Simulation summary

Within MACE-MPA-0 (machine-learned potential), Zr2AlC MAX phase in P6_3/mmc (-2% biaxial strain in the (0001) plane) is found to have an atomic volume of 17 Å³/atom.
wurtzite boron monoarsenide was studied in MACE-MPA-0 (machine-learned potential), where its Hill-averaged shear modulus GH equals 81.88 GPa, its E_VRH equals 210.9 GPa, its elastic stiffness coefficient c11 equals 268.7 GPa, its elastic stiffness coefficient c12 equals 114.1 GPa, its elastic stiffness coefficient c13 equals 90.45 GPa and its elastic stiffness coefficient c33 equals 369.7 GPa. When BAs (cubic, F-43m) is measured, the Young's modulus is 388 GPa (single crystal). When BAs (zincblende, F-43m) is measured, the shear modulus is 128 GPa (single crystal, averaged).